DFT results

KAgBiCl₆ [C2, No. 5]; r2SCAN+rVV10 shifted to the HSE06 gap; long-wavelength refractive index 1.96; high-frequency dielectric constant 3.83; real refractive index (589 nm) 2.02; Δn (long-wavelength limit) 0.202; birefringence at 589 nm 0.359; lowest photon energy with direct absorption coefficient α_dir ≥ 1 μm⁻¹ 1.53 eV